PET-OMat-S (machine-learned potential) run on PbSi5Ge6 (space group P3m1) finished: lowest optical phonon frequency at Γ (imaginary shown as negative) = 27.52 cm^-1
PET-OMat-S (machine-learned potential) run on Si3NbC4 (space group Cmmm, orthorhombic) finished: lowest optical phonon frequency at Γ (imaginary shown as negative) = -104.8 cm^-1